Si (Fd-3m), substitutional Au on the Si site at a perfect 60° dislocation, Burgers vector 1/2⟨110⟩, line along ⟨110⟩, glide plane (111), core structure: glide set, with a 5/7 ring and its core atoms paired along the line, one defect per 15.4 Å of line by r2SCAN meta-GGA => distance from Au to its nearest atom (in the bulk, charge 0) 2.42 Å, Löwdin charge of Au (in the bulk, charge 0) 0.69 e, Hirshfeld moment of Au (in the bulk, charge 0) 0.56 μB, relaxation volume (in the bulk, charge 0) 3.2 Å³
Au atom inserted into amorphous InGaZnO4, charge state +1, averaged over the lowest-energy site in each cell by r2SCAN meta-GGA (remark: this method missed its lab check; a learned potential made the glass) => distance from Au to its nearest atom 2.00 Å
W (Im-3m), Au_W at the 71° mixed 1/2⟨111⟩ dislocation, Burgers vector b = 1/2⟨111⟩, ξ = ⟨111⟩, glide on (110), linear defect density of 1 per 8.2 Å by DFT (PBEsol) => distance from Au to its nearest atom (in the bulk) 2.77 Å, Löwdin charge of Au (in the bulk) 0.66 e